DFT results

At the optB88-vdW level, Hg2PCl (P3m1, trigonal) shows a density of states within about 0.2 eV of the Fermi energy of 0.170 states/eV per atom and a Fermi velocity averaged over the Fermi surface of 3.619 10⁵ m/s.